When the initial uptake of MoCl5 after the inhibitor butylphosphonic acid (100 Pa; a layer with a one-molecule gap in each cell wherever it stays) on a-WO3 (4.1 OH/nm², model of W native oxide) vs. a-SiO2 (4.1 OH/nm²) (precursor at 10 Pa) is calculated with transition-state theory on optB88-vdW//r²SCAN+rVV10 (no better than guessing on published processes) (remark: r2SCAN+rVV10 missed its lab check on sticking probabilities; first steps on ideal surfaces, not a film's selectivity; one patch of a glass that a learned potential made; the limits are for a further step that takes 1 s or no time; the slab has a lower form; this approach missed its lab check on selectivity; uptake on oxidised W is rough), the lower limit of log10 of the uptake rate on oxidized W over that on SiO2 at 400 °C is -1.2, the lower limit of log10 of the uptake rate on oxidized W over that on SiO2 at 550 °C is -1.8, the upper limit of log10 of the uptake rate on oxidized W over that on SiO2 at 400 °C is 0.0 and the upper limit of log10 of the uptake rate on oxidized W over that on SiO2 at 550 °C is 0.0.